We ran HSE06 on a Mn atom occupying an Al lattice site in aluminum nitride (charge +1, spin 3/2, about Cs symmetry, nucleus: Al with 4 N at 1.87 to 1.94 Å, 3.13 Å from the atom with the most spin) and found that its quadrupole coupling constant CQ(²⁷Al) is 4.90 MHz, its asymmetry parameter η is 0.56, its net unpaired spin inside the atomic Voronoi polyhedron is 0.006 electrons, its s-projected spin magnetization within the atom's PAW sphere is 0.002 electrons and its l = 1 component of the spin population in the atom's PAW sphere is 0.003 electrons.
When a Bi atom occupying an Al lattice site in alpha-aluminum oxide (charge +1, spin 1/2, about C3 symmetry, nucleus: Al with 6 O at 1.84 to 1.98 Å, 3.23 Å from the atom with the most spin, mean of 3 alike) is calculated with PBEsol on HSE06 geometries, the quadrupole coupling constant CQ(²⁷Al) is 3.12 MHz and the net unpaired spin inside the atomic Voronoi polyhedron is 0.000 electrons.